Calculated properties

When As on Zn's site in wurtzite ZnO (P63mc) (charge +2, spin 1/2, about C3v symmetry, nucleus: O with 1 As at 1.86 Å and 3 Zn at 2.09 to 2.14 Å, 1.86 Å from the atom with the most spin, mean of 3 alike) is calculated with HSE06 (remark: this charge is never the stable one), the Fermi contact hyperfine coupling a_iso of ¹⁷O is -169 MHz, the ¹⁷O dipolar hyperfine coupling T (A∥ = a_iso + 2T) is -27.9 MHz, the quadrupolar coupling constant χ of oxygen-17 is -5.31 MHz, the η is 0.15, the ∫(ρ↑ − ρ↓) dV over the atom's Voronoi cell is 0.171 electrons and the local s-channel spin population (PAW-sphere projection) is 0.019 electrons.

We ran ωB97M-V//ωB97X-D3(BJ) on gaseous MgH(tBu) (name: (tert-butyl)hydridomagnesium) and found that its energy of the optimised cation relative to the vertically ionised molecule is -0.66 eV.